DFT results

According to DFT (PBEsol), Sc2GaAlO6 (Cm) (under uniaxial strain of +0.75% in the [100] direction) has an E_strained − E_unstrained of 0.196 meV per atom and a uniaxial normal stress (compression negative) of 0.986 GPa.

According to RPBE, TiIrO4 (Cmmm) has a DOS near EF (about ±0.2 eV) of 0.395 states/eV per atom.

At the DFT (PBEsol) level, CoPd3GeSi3 (Pm) (+2% biaxial strain in (001), no Poisson relaxation) shows a DOS near EF (about ±0.2 eV) of 0.295 states/eV per atom, an E_strained − E_unstrained of 12.77 meV per atom and an average of the two in-plane principal stresses (tension taken as positive) of 6.900 GPa.

When Sc2Ir5CoB2 (P4/mbm) is measured, a = 9.303, c = 3.031 Å (Ti3Co5B2 type, 298 K). According to DFT (PBE), Sc2Ir5CoB2 (P4/mbm) has a unit cell dimension a of 9.394 Å and a c of 3.036 Å.

At the DFT (PBE) level, DyNi5Sn (P63/mmc) shows a unit cell dimension a of 4.860 Å and a c of 19.52 Å.

According to MACE-MPA-0 (machine-learned potential), TiMoN2 (P-3m1) (under uniaxial strain of +2% in the [1-100] direction) has an E_strained − E_unstrained of 5.234 meV per atom and a uniaxial normal stress (compression negative) of 8.288 GPa.

At the DFT (PBE) level, NbCoP (Pnma) shows a unit cell dimension a of 6.142 Å, a lattice parameter b of 3.607 Å and a c of 6.975 Å.

At the r2SCAN meta-GGA level, Sr2ZrHfO6 (Fm-3m) shows a formation energy from the elements of -3.58 eV atom⁻¹.

According to DFT (PBE), Nb2CoInS2 (Pm) ((001) plane strained biaxially by +3%) has a unit cell dimension a of 5.415 Å, a lattice parameter b of 3.387 Å, a c of 6.138 Å, a mass per unit volume of 6.913 g cm⁻³, a mean distance to the closest neighbouring atom of 2.376 Å and a minimum distance from In to its nearest neighbors of 2.572 Å.

At the DFT (PBEsol) level, HfZrNi2Al2 (Amm2) ((001) plane strained biaxially by +2%) shows a distance from zirconium to the furthest atom in its first coordination sphere of 3.029 Å and a strain component in the direction normal to (001) of -1.793 %.

At the DFT (PBE) level, VNb2TaC4 (R3m) (under uniaxial strain of +0.5% in the [0001] direction) shows a unit cell dimension a of 3.121 Å, a c of 30.53 Å, a mass per unit volume of 9.009 g cm⁻³, a mean distance to the closest neighbouring atom of 2.193 Å, a minimum distance from V to its nearest neighbors of 2.137 Å and a distance from vanadium to the furthest atom in its first coordination sphere of 2.156 Å.

At the DFT (PBEsol) level, HfZrTi2O8 (C222) (under uniaxial strain of -1.6% in the [001] direction) shows a unit cell dimension a of 5.534 Å, a lattice parameter b of 10.14 Å, a c of 5.404 Å, a mass per unit volume of 5.404 g cm⁻³, a mean distance to the closest neighbouring atom of 1.978 Å and a minimum distance from Zr to its nearest neighbors of 2.022 Å.